Calculated properties

We ran AM05 on a (110) slab of tetragonal NiAu4 (I4/m) (8.9 Å film) (remark: doubtful: it includes the strain energy of another functional's geometry) and found that its surface energy is 1.59 J m-2. We ran r2SCAN on the (010) surface of BaTeSe (Imm2) (11.0 Å film) and found that its surface energy is 0.38 J m-2. We ran PET-OMat-S (machine-learned potential) on a (100) slab of tetragonal Nb2Ir2In (P4/mbm) (7.7 Å film) and found that its surface energy is 2.01 J m-2. When a (100) slab of monoclinic Na2Tl3Br5 (C2/m) (12.7 Å film) is calculated with HSE06, the surface energy is 0.15 J m-2. We ran r2SCAN on the (11-20) surface of Y4SnC2Bi (P-6m2) (9.0 Å film) and found that its surface energy is 1.21 J m-2. When a (100) slab of orthorhombic barium chromate(VI) (Cmcm) (7.7 Å film) is calculated with r2SCAN, the surface energy is 0.25 J m-2. We ran PET-OMat-S (machine-learned potential) on a (001) slab of tetragonal ZrFe4Si2 (P4_2/mnm) (7.3 Å film) and found that its surface energy is 2.53 J m-2. When a (110) slab of monoclinic VPt4Pd2 (C2/m) (7.0 Å film) is calculated with optPBE-vdW (remark: doubtful: it includes the strain energy of another functional's geometry), the surface energy is 1.80 J m-2. When a (100) slab of orthorhombic Nb5Bi (Cmmm) (4.6 Å film) is calculated with r2SCAN, the surface energy is 1.72 J m-2. We ran LDA on a (111) slab of cubic In3Sn (Pm-3m) (10.8 Å film) (remark: doubtful: it includes the strain energy of another functional's geometry) and found that its surface energy is 0.49 J m-2. We ran HISS on a (111) slab of cubic YbPt3 (Pm-3m) (9.3 Å film) (remark: doubtful: it includes the strain energy of another functional's geometry) and found that its surface energy is 1.30 J m-2. When the (11-20) surface of RbGaSbH (P3m1) (10.9 Å film) is calculated with r²SCAN+D4 (remark: doubtful: it includes the strain energy of another functional's geometry), the surface energy is 0.45 J m-2. When a (010) slab of monoclinic La2IrPd (P2_1/m) (4.4 Å film) is calculated with r2SCAN (remark: doubtful: it includes the strain energy of another functional's geometry), the surface energy is 0.88 J m-2. When a (0001) slab of trigonal HgBi2 (P-3m1) (10.7 Å film) is calculated with r²SCAN+D4, the surface energy is 0.95 J m-2. We ran HSE06 on a (100) slab of orthorhombic cobalt phosphosulphide (Pca2_1) (10.7 Å film) (remark: doubtful: it includes the strain energy of another functional's geometry) and found that its surface energy is 1.42 J m-2. When the (110) surface of TiPtCuAl (F-43m) (4.3 Å film) is calculated with EAM (force field), the surface energy is 1.53 J m-2. When a (010) slab of monoclinic RuRh2Co2Al5 (Cm) (8.2 Å film) is calculated with r2SCAN, the surface energy is 2.42 J m-2. When a (100) slab of tetragonal MoAl (P4/nmm) (6.4 Å film) is calculated with HSE06 (remark: doubtful: it includes the strain energy of another functional's geometry), the surface energy is 2.78 J m-2. When a (11-20) slab of rhombohedral MgZr2N (R3m) (6.5 Å film) is calculated with PET-MAD-S 1.6 (machine-learned potential), the surface energy is 1.70 J m-2. When a (110) slab of tetragonal RhPtNiAl3 (P4mm) (6.2 Å film) is calculated with PBEsol, the surface energy is 1.71 J m-2. We ran r²SCAN+rVV10 on the (110) surface of Ca2Nb2O7 (C2/m) (16.4 Å film) and found that its surface energy is 0.92 J m-2. We ran PBEsol on the (10-10) surface of Ca3AuIn3Ge2 (P-62m) (6.3 Å film) and found that its surface energy is 0.97 J m-2. When a (100) slab of tetragonal TaNbSe8 (P422) (17.6 Å film) is calculated with r2SCAN, the surface energy is 0.08 J m-2. When the (110) surface of Y5Au4Al (P4/mmm) (7.5 Å film) is calculated with HSE06 (remark: doubtful: it includes the strain energy of another functional's geometry), the surface energy is 1.10 J m-2. We ran HSE06 on a (110) slab of tetragonal Y4RuPt3 (P4/mmm) (7.3 Å film) (remark: doubtful: it includes the strain energy of another functional's geometry) and found that its surface energy is 1.34 J m-2. We ran AM05 on a (11-20) slab of rhombohedral BaSr2Mg2In2 (R-3m) (5.2 Å film) (remark: doubtful: it includes the strain energy of another functional's geometry) and found that its surface energy is 0.61 J m-2. When a (101) slab of tetragonal MoIr (P4/mmm) (8.9 Å film) is calculated with r²SCAN+D3(BJ)-ATM, the surface energy is 2.95 J m-2. We ran r²SCAN+rVV10 on a (100) slab of tetragonal NiHfAs2 (P4/nmm) (9.5 Å film) and found that its surface energy is 1.54 J m-2. We ran HSEsol on a (101) slab of tetragonal pentavanadium trisilicide (I4/mcm) (10.4 Å film) (remark: doubtful: it includes the strain energy of another functional's geometry) and found that its surface energy is 2.66 J m-2. We ran PET-OMat-S (machine-learned potential) on the (10-11) surface of YbHg2 (P6/mmm) (10.6 Å film) and found that its surface energy is 0.68 J m-2. When the (100) surface of B2NP (Pmn21) (4.3 Å film) is calculated with HSE06, the surface energy is 0.80 J m-2. We ran PBEsol on a (001) slab of tetragonal Ti2Au (I4/mmm) (16.7 Å film) and found that its surface energy is 2.90 J m-2.